Calculated properties

r2SCAN gives Gd<sub>5</sub>Sc<sub>3</sub>O<sub>12</sub> (space group P1) a volume per atom of 14.2 Å³/atom.
HSE06 predicts that Cs<sub>2</sub>LiBiO<sub>3</sub> (space group Pnma) has a volume per atom of 25.1 Å³/atom.
HSE06+D3 predicts that Be<sub>2</sub>TeSe (space group I-42d) has a net magnetic moment μ of 0.00 Bohr magnetons per atom.
r2SCAN gives Pa<sub>5</sub>Ni<sub>4</sub>In (space group P4/m) a net magnetic moment μ of 0.00 Bohr magnetons per atom.
HSE06 predicts that KBaBiTeO<sub>6</sub> (space group R3) has a calculated E<sub>g</sub> of 2.49 eV.
HSE06 gives NaHoS2 (space group R-3m) (remark: 4f levels left out) a calculated minimum direct band gap of 4.11 eV.
phonons alone in PBEsol, with the spins held in order, at 300 K gives Fe3ZnSn2 (space group P6/mmm) a phonon-limited electrical resistivity at room temperature of 47.35 μΩ-cm and an electron MFP for e-ph scattering ℓ<sub>e</sub>-ph(300 K) of 4.1 nm.
r2SCAN+rVV10 gives K<sub>5</sub>InSe<sub>4</sub> (space group Pmn2<sub>1</sub>) a volume per atom of 36.4 Å³/atom.
Boltzmann equation in r2SCAN predicts that AgAl<sub>2</sub>Ge<sub>2</sub>As<sub>5</sub> (space group C2) (temperature: 300, grain: 50) has a BTE-calculated mean phonon thermal conductivity κ<sub>ph</sub> at room temperature using the r²SCAN functional of 8.05 W/(m K), a r2SCAN BTE phonon thermal conductivity κ<sub>ph</sub> in the direction of poorest heat conduction at room temperature of 7.88 W/(m K), a highest-to-lowest directional ratio of lattice thermal conductivity κ<sub>l</sub> at room temperature obtained by solving the BTE with r2SCAN force constants of 1.05, a mean fractional phonon linewidth at room temperature from r²SCAN Boltzmann transport calculations of 0.76 %, a Wigner coherence term as a fraction of the total lattice thermal conductivity at room temperature (r2SCAN, Boltzmann transport) of 0.99 % and an average lattice thermal conductivity at room temperature for a grain size of 50 nm (r2SCAN) of 2.4 W/(m K).
HSE06 predicts that ZnGa3ON3 (space group R3m) has a minimum direct CB1–CB2 splitting near the CBM (HSE06, up to 5 eV) of 2.28 eV.
rev-vdW-DF2 predicts that Mg2Cd2Te3I2 (space group I-4m2) has a net magnetic moment μ of 0.00 Bohr magnetons per atom.
r2SCAN+rVV10 gives Na2SrCu3Sb3 (space group P63/mcm) a bulk elastic modulus of 44 GPa.
r2SCAN gives the (01-12) surface plane of CaFe<sub>2</sub>As<sub>2</sub> (space group P-3m1) an E<sub>surf</sub> of 0.78 J/m^2.
r2SCAN gives the (121) surface plane of SrNbO<sub>3</sub> (space group Imma) an E<sub>vac</sub> − E<sub>F</sub> of 2.63 eV.
r2SCAN gives LaB2C2 (space group P4/mbm) a net magnetic moment μ of 0.00 Bohr magnetons per atom.
Meep, on r2SCAN with the gap of HSE06 predicts that GeSeS (space group Cc) has a wire-grid polarizer extinction ratio at 193 nm of 32.2 dB and a wire-grid transmittance T at λ = 193 nm of 26 %.
Ziman's formula (on r2SCAN's electron-phonon coupling, with PBEsol's spin-orbit correction) predicts that kotulskite (PdTe) (space group P63/mmc) has a (1/ρ)(dρ/dT) of the phonon-limited resistivity at room temperature in r2SCAN with any SOC correction of 0.343 % per K.
r2SCAN gives Co<sub>2</sub>InP (space group Pmmn) a bulk elastic modulus of 151 GPa.
HSE06 predicts that Rb<sub>2</sub>TlGaSn<sub>4</sub> (space group Cc) has a calculated minimum direct band gap of 0.59 eV.
r2SCAN+U gives Cu<sub>6</sub>In<sub>5</sub>AlO<sub>12</sub> (space group P-31m) a net magnetic moment μ of 0.00 Bohr magnetons per atom.
r2SCAN+rVV10 predicts that CdGa2SnAs4 (space group I-4) has a shear modulus G of 35 GPa and a modulus of elasticity of 89 GPa.
r2SCAN gives Rh<sub>8</sub>Zn<sub>3</sub>Si<sub>5</sub> (space group R3) a net magnetic moment μ of 0.00 Bohr magnetons per atom.
HSE06 gives Rb<sub>2</sub>ZnBr<sub>4</sub> (space group P2<sub>1</sub>/m) a calculated E<sub>g</sub> of 4.91 eV.
r2SCAN gives NaNbO<sub>2</sub> (space group P6<sub>3</sub>/mmc) (temperature: 300) a κ<sub>L</sub> along the highest-κ direction at room temperature (r2SCAN, BTE) of 41.87 W/(m K), a κ<sub>L</sub> (avg., isotopically pure, 300 K, r2SCAN-BTE) of 30.86 W/(m K), a four-phonon contribution to the total scattering rate of heat-carrying phonons at room temperature (BTE, r2SCAN) of 6.5 %, a phonon MFP at 50% of cumulative κ<sub>L</sub> at room temperature from the Boltzmann transport equation with r2SCAN of 41.6 nm, a lattice thermal conductivity κ<sub>a</sub> at room temperature from r2SCAN BTE calculations of 41.87 W/(m K) and a BTE-calculated b-direction phonon thermal conductivity κ<sub>ph</sub> at room temperature in r2SCAN of 41.87 W/(m K).